[r2SCAN+rVV10] Ag2F4O2Ru (No. 12): average electron effective mass = 2.87 m_e